CuO (P4₂/mmc), (101) face, 10.1-Å-thick slab by MACE-MPA-0 (machine-learned potential) -> surface energy σ 0.54 J m-2